Simulation summary

transition-state theory on rev-vdW-DF2//r2SCAN+rVV10 (no better than guessing on published processes) predicts that the initial uptake of TiCl4 after the inhibitor acetic acid (100 Pa; a layer with a one-molecule gap in each cell wherever it stays) on bare TiN(100) surface relative to an amorphous Si₃N₄ surface with NH₂ and NH densities of 4.3 and 4.3 nm⁻² (precursor at 10 Pa) (remark: this method missed its lab check on sticking probabilities; first steps on ideal surfaces, not a film's selectivity; one patch of a glass that a learned potential made; the limits are for a further step that takes 1 s or no time; the slab has a lower form; this approach missed its lab check on selectivity; uptake on TiN(100) is rough) has a lower-bound estimate of the decadic logarithm of the uptake-rate ratio of TiN(100) to Si₃N₄ at 150 °C of -7.2, a lower-bound estimate of the decadic logarithm of the uptake-rate ratio of TiN(100) to Si₃N₄ at 250 °C of -4.3, a lower-bound estimate of the decadic logarithm of the uptake-rate ratio of TiN(100) to Si₃N₄ at 350 °C of -5.7, an upper limit of the common logarithm of the ratio of the uptake rate on the (100) surface of TiN to that on Si₃N₄ at 150 °C of 5.0, an upper limit of the common logarithm of the ratio of the uptake rate on the (100) surface of TiN to that on Si₃N₄ at 250 °C of 4.9 and an upper limit of the common logarithm of the ratio of the uptake rate on the (100) surface of TiN to that on Si₃N₄ at 350 °C of 4.7.